{"formula": "ordered Ca0.5Sr0.5TiO3", "sg": "P4/mmm, No. 123", "xc": "DFT (PBEsol)", "cell volume per atom [Å³ per atom]": 12}